DFT results

| Formula | Space group | System | Theory | Conduction band minimum below the vacuum level [eV] |
|---|---|---|---|---|
| MoSeTe | - | substitutional bismuth on the tellurium site (Bi(Te)) in a sheet, 1 in 12 | r2SCAN | 4.85 |
| monoclinic O3PdSe | #12 | free-standing 2D crystal, 1 layer | optB86b-vdW | 4.73 |
| monoclinic LaO4Sb(001) | #15 | 8.2 Å film | r2SCAN+D4 | 3.24 |
| Pb3Sn2SeTe4 | Imm2 | (100) surface, 8.9 Å film | TM | 3.86 |
| tetragonal AlCu2InS4(100) | #121 | 13.5 Å film | vdW-DF3-opt1 | 4.26 |
| rhombohedral CSScY(11-20) | #160 | 7.1 Å film | r2SCAN | 2.56 |
| trigonal Ba2H3I(11-20) | #164 | 6.7 Å film | HLE16 | 1.39 |
| BiSbSnTe4 | - | free-standing 2D crystal | HSE06 | 4.26 |
| orthorhombic CdHg4SSe4(010) | #44 | 6.5 Å film | r2SCAN+D4 | 4.59 |
| orthorhombic GePtTe(010) | #29 | 12.6 Å film | HISS | 5.08 |
| monoclinic CdHg2Te3(010) | #9 | 6.9 Å film | r2SCAN | 3.91 |
| As2Cs2In2S | - | (110)-oriented film, about 12 Å thick (on the ordered crystal's own axes), with Rb for the outermost Cs | HSE12 | 2.15 |